Calculated properties

Crystal; Case; Method; Remark; Result
H-covered AlN(0001) surface with (2×2) periodicity and N adatoms; reaction CH3(g) + H* → CH4(g) (abstraction by a radical) at a surface N adatom, 1.00 nm² cell; r²SCAN+rVV10; "this method missed its lab check on barriers; a higher saddle may lie on the way; the barrier may be largely the molecule's release from another site"; "energy of the transition state above the separated reactants 0.48 eV; activation energy of the reverse reaction starting from the adsorbed products 0.16 eV"
SiO2 (amorphous, ordinary density, from bond switching); reaction Si-O + HBr → Si-Br + H-O of one molecule with one Si-O bond, at one 1.63 Å bond picked for a low product, with the attacked Si bonded to 4 O, and the leaving O to 2 Si at an angle of 133° to the bond; PBE0-D3(BJ) on r²SCAN+rVV10 geometries; "barely checked against measurements; the glass is a bond-switching model; probably about 0.2 eV too low, to judge by coupled cluster on molecules"; "saddle-point energy (isolated molecule + pristine glass taken as zero) 0.60 eV; transition-state energy above the molecule's lowest state beside the bond 1.10 eV"
ZnSnO3 (amorphous); reaction Sn-O + H2 → Sn-H + H-O of one molecule with one Sn-O bond, at one 2.09 Å bond picked as typical, with the attacked Sn bonded to 6 O, and the leaving O to 2 Sn and 1 Zn at angles of 98° and 108° to the bond; rev-vdW-DF2 on r²SCAN+rVV10 geometries; "barely checked against measurements; a learned potential made the glass; other bonds change too; probably about 0.2 eV too low, to judge by coupled cluster on molecules; the search is unsure in glasses with a metal; reducing the cations instead may be far more favourable"; "saddle-point energy (isolated molecule + pristine glass taken as zero) 2.04 eV; transition-state energy above the molecule's lowest state beside the bond 1.19 eV"
Al2SiO5 (amorphous); reaction Al-O + NH3 → Al-NH2 + H-O of one molecule with one Al-O bond, at one 1.8 Å bond picked as typical, with the attacked Al bonded to 4 O, and the leaving O to 3 Al at angles of 123° and 127° to the bond; rev-vdW-DF2 on r²SCAN+rVV10 geometries; "barely checked against measurements; a learned potential made the glass; other bonds change too; probably about 0.2 eV too low, to judge by coupled cluster on molecules; the search is unsure in glasses with a metal; the attacked bond doesn't fully break"; saddle-point energy (isolated molecule + pristine glass taken as zero) 3.00 eV
amorphous WO3; reaction W-O + H2S → W-SH + H-O of one molecule with one W-O bond, at one 1.81 Å bond picked as typical, with the attacked W bonded to 4 O, and the leaving O to 2 W at an angle of 124° to the bond; r²SCAN on r²SCAN+rVV10 geometries; "barely checked against measurements; a learned potential made the glass; its cells are open ones, with large voids; probably about 0.2 eV too low, to judge by coupled cluster on molecules; the search is unsure in glasses with a metal; the attacked bond doesn't fully break"; "saddle-point energy (isolated molecule + pristine glass taken as zero) 0.95 eV; transition-state energy above the molecule's lowest state beside the bond 1.22 eV"
ZrO2 (amorphous); reaction Zr-O + H2S → Zr-SH + H-O of one molecule with one Zr-O bond, at one 2.18 Å bond picked as typical, with the attacked Zr bonded to 7 O, and the leaving O to 3 Zr at angles of 102° and 103° to the bond; r²SCAN+rVV10; "barely checked against measurements; a learned potential made the glass; other bonds change too; probably about 0.2 eV too low, to judge by coupled cluster on molecules; the search is unsure in glasses with a metal; the attacked bond doesn't fully break; a higher saddle may lie on the way"; "saddle-point energy (isolated molecule + pristine glass taken as zero) 4.00 eV; transition-state energy above the molecule's lowest state beside the bond 0.51 eV"
Si0.5Ge0.5(100)-(2×1), with one Cl on each dimer atom; etch step Cl(g) → Cl (on the site's own Ge), with none of the surface's bonds parted, though Ge-Ge is stretched to 3.0 Å (the first reaction of Cl• near the Ge-Si dimer bond of (*Ge)2(*SiCl)GeCl), at a site where one Ge atom starts bonded to Cl at 2.16, Ge at 2.44, Ge at 2.45, Si at 2.47 Å, 1.22 nm² cell; RPBE//r²SCAN+rVV10; "r2SCAN+rVV10 missed its lab check on barriers; another bond may react more easily; its electronic state is in doubt; one random arrangement of the alloy; semilocal DFT tends to lower or remove radicals' barriers; the etchant has already bound at the start; the saddle may be that of another motion; without the halogen atom's spin-orbit coupling"; ΔE_TS (relative to the separated reactants) -0.78 eV
clean InN(0001)-2×2 with In adatoms; "reaction Si2H6(g) → SiH3* + SiH3* (dissociative adsorption; SiH3 goes to the In adatom and SiH3 to the In rest atom) at an adatom and the nearest rest atom (bare In and bare In), 1.30 nm² cell"; r²SCAN+rVV10; "this method missed its lab check on barriers; a lower path may exist; its electronic state is in doubt"; "energy of the transition state above the separated reactants 0.42 eV; backward reaction barrier 1.28 eV"
TeO2 (amorphous); reaction Te-O + H2O → Te-OH + H-O of one molecule with one Te-O bond, at one 2.02 Å bond picked as typical, with the attacked Te bonded to 4 O, and the leaving O to 2 Te at an angle of 119° to the bond; rev-vdW-DF2 on r²SCAN+rVV10 geometries; "barely checked against measurements; a learned potential made the glass; probably about 0.2 eV too low, to judge by coupled cluster on molecules; the attacked bond doesn't fully break"; "saddle-point energy (isolated molecule + pristine glass taken as zero) 1.04 eV; transition-state energy above the molecule's lowest state beside the bond 0.71 eV"
In2O3 (amorphous); reaction In-O + H2 → In-H + H-O of one molecule with one In-O bond, at one 2.05 Å bond picked for a low product, with the attacked In bonded to 5 O, and the leaving O to 3 In at angles of 100° and 141° to the bond; rev-vdW-DF2 on r²SCAN+rVV10 geometries; "barely checked against measurements; a learned potential made the glass; probably about 0.2 eV too low, to judge by coupled cluster on molecules; the search is unsure in glasses with a metal; reducing the cations instead may be far more favourable; the attacked bond doesn't fully break"; "saddle-point energy (isolated molecule + pristine glass taken as zero) 0.92 eV; transition-state energy above the molecule's lowest state beside the bond 0.10 eV"
GeSe (amorphous); reaction Ge-Ge + H2 → Ge-H + H-Ge of one molecule with one Ge-Ge bond, lowest found in a search over such bonds; rev-vdW-DF2 on r²SCAN+rVV10 geometries; "barely checked against measurements; a learned potential made the glass; probably about 0.2 eV too low, to judge by coupled cluster on molecules"; saddle-point energy (isolated molecule + pristine glass taken as zero) 0.76 eV
hydrogenated amorphous silicon, with 10% H (modelled as H12Si108); reaction Si-H + CH3OH → Si-OCH3 + H2 of one molecule with one Si-H bond, at one 1.5 Å bond picked for a low transition state, with the attacked Si bonded to H at 1.50, Si at 2.32, Si at 2.36 and Si at 2.37 Å, and the leaving H to 1 Si; rev-vdW-DF2 on r²SCAN+rVV10 geometries; "barely checked against measurements; a learned potential made the glass; some cells of the glass have a lower form; probably about 0.2 eV too low, to judge by coupled cluster on molecules"; saddle-point energy (isolated molecule + pristine glass taken as zero) 1.19 eV
GeS2 (amorphous); reaction Ge-S + HBr → Ge-Br + H-S of one molecule with one Ge-S bond, at one 2.27 Å bond picked as typical, with the attacked Ge bonded to 4 S, and the leaving S to 2 Ge at an angle of 82° to the bond; r²SCAN on r²SCAN+rVV10 geometries; "barely checked against measurements; a learned potential made the glass; probably about 0.2 eV too low, to judge by coupled cluster on molecules"; "saddle-point energy (isolated molecule + pristine glass taken as zero) 1.06 eV; transition-state energy above the molecule's lowest state beside the bond 1.09 eV"
anatase TiO2(001) with a terminal hydroxyl coverage of 4.7 OH/nm²; reaction O-H* + TiBr4 → O-TiBr3* + HBr (first ligand exchange), 1.28 nm² cell; RPBE//r²SCAN+rVV10; "r2SCAN+rVV10 missed its lab check on barriers; a lower path may exist"; "energy of the transition state above the separated reactants 1.59 eV; back-reaction barrier (largest minimum-to-saddle climb) 0.46 eV"
organosilicate glass (SiCOH) with 25% of its bridges as Si-CH2-Si (Si32C16O48H32 model); reaction Si-O + H2S → Si-SH + H-O of one molecule with one Si-O bond, mean over 3 typical bonds; PBE0-D3(BJ) on r²SCAN+rVV10 geometries; "barely checked against measurements; the glass is a bond-switching model; probably about 0.2 eV too low, to judge by coupled cluster on molecules; at some sites the attacked bond doesn't fully break"; "saddle-point energy (isolated molecule + pristine glass taken as zero) 2.19 eV; transition-state energy above the molecule's lowest state beside the bond 2.46 eV"
I-terminated Si(100)-(2×1), one I per dimer atom; etch step (*Si)2(*SiI)SiI + Br(g) → (*Si)2SiIBr + *SiI• (Br• breaking the Si-Si dimer bond), 1.18 nm² cell; HSE06-D3(BJ)//r²SCAN+rVV10 with a ωB97M-V cluster correction; "r2SCAN+rVV10 missed its lab check on barriers; includes the strain of a crowded layer; semilocal DFT tends to lower or remove radicals' barriers; without the halogen atom's spin-orbit coupling"; ΔE_TS (relative to the separated reactants) 0.47 eV